crystal & symmetry & theory & plasma frequency [eV] & Fermi-surface rms average of vF [×10⁵ m/s] & resistivity–mean free path product (ρλ) [×10⁻¹⁶ Ω m²] & spin polarization of the current [%] \\
\hline
Ba2YSnO6 & Fm-3m & r²SCAN & 1.66 & 1.68 & 33.2 & -100 \\